Simulation summary

## Au3PtZr2 in P4mm, #99
r2SCAN results
per-atom electron population of the occupied Zr(4d) states: 3.1
occupied Zr 4d band centre relative to E_F: -3.12 eV
per-atom electron population of the occupied Pt(5d) states: 9.0
occupied Pt 5d band centre relative to E_F: -3.49 eV
per-atom electron population of the occupied Au(5d) states: 9.5
occupied Au 5d band centre relative to E_F: -5.38 eV

## Sc4GeSiC2 in P-6m2
r2SCAN results
per-atom electron population of the occupied Sc(3d) states: 1.7
per-atom electron population of the occupied Ge(4s) states: 1.6
occupied Ge 4s band centre relative to E_F: -7.94 eV
per-atom electron population of the occupied Ge(4p) states: 2.9
occupied Ge 4p band centre relative to E_F: -1.99 eV
per-atom electron population of the occupied Si(3p) states: 3.0

## Sn2Ni9V in P4/mmm, #123
r2SCAN results
per-atom electron population of the occupied V(3d) states: 3.9
occupied V 3d band centre relative to E_F: -3.03 eV
per-atom electron population of the occupied Ni(3d) states: 8.9
occupied Ni 3d band centre relative to E_F: -2.21 eV
per-atom electron population of the occupied Sn(5s) states: 1.4
occupied Sn 5s band centre relative to E_F: -8.89 eV

## C26H42Cl4N4O in P1, #1
r2SCAN+rVV10 results
per-atom electron population of the occupied N(2p) states: 3.3
occupied N 2p band centre relative to the VBM: -6.65 eV
per-atom electron population of the occupied Cl(3p) states: 5.7
occupied Cl 3p band centre relative to the VBM: -0.45 eV

## InRh4TiMg2 in P4/mmm, #123
r2SCAN results
per-atom electron population of the occupied Ti(3d) states: 2.7
occupied Ti 3d band centre relative to E_F: -2.62 eV
per-atom electron population of the occupied Rh(4d) states: 8.6
occupied Rh 4d band centre relative to E_F: -2.47 eV
per-atom electron population of the occupied In(5s) states: 1.2
occupied In 5s band centre relative to E_F: -6.53 eV

## Rh3BaGe6 in Cmcm, #63
r2SCAN results
per-atom electron population of the occupied Ge(4p) states: 2.6
occupied Ge 4p band centre relative to E_F: -3.49 eV

## AlGa2PtCa in Imm2, #44
r2SCAN results
per-atom electron population of the occupied Pt(5d) states: 9.1
occupied Pt 5d band centre relative to E_F: -3.79 eV
per-atom electron population of the occupied Ga(4s) states: 1.2
occupied Ga 4s band centre relative to E_F: -6.60 eV
per-atom electron population of the occupied Ga(4p) states: 2.4
occupied Ga 4p band centre relative to E_F: -3.18 eV

## ThBiTe in P4/nmm, #129
r2SCAN+rVV10 results
per-atom electron population of the occupied Bi(6s) states: 1.7
occupied Bi 6s band centre relative to E_F: -11.39 eV
per-atom electron population of the occupied Bi(6p) states: 3.2
occupied Bi 6p band centre relative to E_F: -3.29 eV
per-atom electron population of the occupied Th(6d) states: 2.6
per-atom electron population of the occupied Th(5f) states: 0.6

## BiLi4Cs2As in Pmm2, #25
r2SCAN+rVV10 results
per-atom electron population of the occupied As(4s) states: 1.7
occupied As 4s band centre relative to the VBM: -9.50 eV
per-atom electron population of the occupied As(4p) states: 4.9
occupied As 4p band centre relative to the VBM: -1.47 eV

## AlCoTeO6 in C2/c, #15
r2SCAN+U results
per-atom electron population of the occupied Te(5p) states: 1.2
occupied Te 5p band centre relative to the VBM: -5.52 eV
per-atom electron population of the occupied O(2p) states: 5.1
occupied O 2p band centre relative to the VBM: -2.81 eV

## AgB2S4O16 in P-1
r2SCAN results
per-atom electron population of the occupied Ag(4d) states: 9.4
occupied Ag 4d band centre relative to the VBM: -2.28 eV
per-atom electron population of the occupied B(2p) states: 1.1
occupied B 2p band centre relative to the VBM: -8.07 eV
per-atom electron population of the occupied S(3p) states: 1.3
occupied S 3p band centre relative to the VBM: -6.76 eV

## GaLaBr4 in C2/m, #12
r2SCAN+rVV10 results
per-atom electron population of the occupied La(5d) states: 1.6
per-atom electron population of the occupied La(4f) states: 0.2
occupied La 4f band centre relative to the VBM: -1.83 eV
per-atom electron population of the occupied Ga(4s) states: 2.0
occupied Ga 4s band centre relative to the VBM: -2.75 eV
per-atom electron population of the occupied Ga(4p) states: 0.9

## germanium(II) selenide in I4/m, #87
r2SCAN+rVV10 results
per-atom electron population of the occupied Ge(4s) states: 1.8
occupied Ge 4s band centre relative to the VBM: -6.64 eV
per-atom electron population of the occupied Ge(4p) states: 2.0
per-atom electron population of the occupied Se(4p) states: 4.3
occupied Se 4p band centre relative to the VBM: -2.76 eV

## NiAg2F8 in P21/c, #14
r2SCAN+U results
per-atom electron population of the occupied Ag(4d) states: 8.9
occupied Ag 4d band centre relative to the VBM: -3.17 eV
per-atom electron population of the occupied Ni(3d) states: 8.1
occupied Ni 3d band centre relative to the VBM: -1.77 eV
per-atom electron population of the occupied F(2p) states: 5.6
occupied F 2p band centre relative to the VBM: -2.64 eV

## Ni2BaAs2 in C2/c, #15
r2SCAN results
per-atom electron population of the occupied As(4p) states: 4.1
occupied As 4p band centre relative to E_F: -3.61 eV

## LaMg2PtGa in I4mm
r2SCAN results
per-atom electron population of the occupied Ga(4s) states: 1.4
occupied Ga 4s band centre relative to E_F: -6.26 eV
per-atom electron population of the occupied Ga(4p) states: 2.8
occupied Ga 4p band centre relative to E_F: -1.92 eV

## C7H15N3O6 in P1
r2SCAN+rVV10 results
per-atom electron population of the occupied N(2p) states: 4.0
occupied N 2p band centre relative to the VBM: -5.76 eV

## Ga3Au2La in C2/m, #12
r2SCAN results
per-atom electron population of the occupied Ga(4s) states: 1.2
occupied Ga 4s band centre relative to E_F: -6.40 eV
per-atom electron population of the occupied Ga(4p) states: 2.1
occupied Ga 4p band centre relative to E_F: -3.38 eV

## Er2Cs3I9 in P63/mmc, #194
r2SCAN+rVV10 results
per-atom electron population of the occupied Cs(5p) states: 6.0
occupied Cs 5p band centre relative to the VBM: -7.57 eV
per-atom electron population of the occupied Er(5d) states: 1.9
per-atom electron population of the occupied I(5p) states: 5.4
occupied I 5p band centre relative to the VBM: -1.39 eV

## Al4IrLaSi2 in P4/mmm, #123
r2SCAN results
per-atom electron population of the occupied Al(3p) states: 2.0
occupied Al 3p band centre relative to E_F: -4.13 eV
per-atom electron population of the occupied Si(3p) states: 2.9
occupied Si 3p band centre relative to E_F: -3.76 eV

## calcium cyanate in R3c, #161
r2SCAN results
per-atom electron population of the occupied C(2p) states: 1.7
occupied C 2p band centre relative to the VBM: -6.29 eV
per-atom electron population of the occupied O(2p) states: 4.9
occupied O 2p band centre relative to the VBM: -3.01 eV
per-atom electron population of the occupied N(2p) states: 3.9
occupied N 2p band centre relative to the VBM: -3.43 eV

## C13H19BO3 in P-1
r2SCAN+rVV10 results
per-atom electron population of the occupied C(2p) states: 2.9
occupied C 2p band centre relative to the VBM: -4.34 eV
per-atom electron population of the occupied H(1s) states: 0.7
occupied H 1s band centre relative to the VBM: -4.87 eV
per-atom electron population of the occupied B(2p) states: 1.3
occupied B 2p band centre relative to the VBM: -4.52 eV

## SrNiGe in Pnma
r2SCAN results
per-atom electron population of the occupied Ni(3d) states: 9.0
occupied Ni 3d band centre relative to E_F: -1.96 eV
per-atom electron population of the occupied Ge(4s) states: 1.6
occupied Ge 4s band centre relative to E_F: -8.65 eV
per-atom electron population of the occupied Ge(4p) states: 3.6
occupied Ge 4p band centre relative to E_F: -2.51 eV

## In2CuLa8 in C2/m, #12
r2SCAN results
per-atom electron population of the occupied La(5d) states: 2.3
occupied La 5d band centre relative to E_F: -1.24 eV
per-atom electron population of the occupied La(4f) states: 0.1
occupied La 4f band centre relative to E_F: -0.85 eV
per-atom electron population of the occupied Cu(3d) states: 9.6
occupied Cu 3d band centre relative to E_F: -3.28 eV